First-principles data

adsorbate-free Si(001)-(2×1) strained biaxially by +1.5% in the surface plane, reaction Sb (adatom) + Si (top layer) → Sb (top layer) + Si (adatom) (incorporation of an adatom), 2.44 nm² supercell
functional: r²SCAN+rVV10
average bond length between the Sb adatom and the host atoms: 2.58 Å
mean length of the bonds between antimony in the uppermost layer and neighbouring host atoms: 2.62 Å

clean Ge(001)-(2×1) surface, neutral Sb atom on Ge's site, 1.28 nm² supercell
functional: r²SCAN+rVV10
average Sb-host bond distance d_avg (surface atomic layer): 2.67 Å
mean Sb–host bond distance with Sb in the 2nd atomic layer: 2.67 Å
mean length of the Sb atom's bonds to the host (in the third atomic layer (between the dimer rows)): 2.65 Å
mean length of the Sb atom's bonds to the host (in the third atomic layer (under a dimer row)): 2.85 Å
mean length of the Sb atom's bonds to the host (in the fourth atomic layer (between the dimer rows)): 2.65 Å
mean length of the Sb atom's bonds to the host (in the fourth atomic layer (under a dimer row)): 2.62 Å

clean 2-layer Ge/Si(001)-2×1, neutral Sb atom on Si's site, 2.36 nm² supercell
functional: r²SCAN+rVV10
mean length of the Sb atom's bonds to the host (in the third atomic layer (between the dimer rows)): 2.60 Å
mean length of the Sb atom's bonds to the host (in the fourth atomic layer (between the dimer rows)): 2.58 Å
mean length of the Sb atom's bonds to the host (in the fourth atomic layer (under a dimer row)): 2.56 Å
average Sb–host bond length for Sb in the sixth atomic layer: 2.56 Å
mean length of the Sb atom's bonds to the host (in the ninth atomic layer): 2.55 Å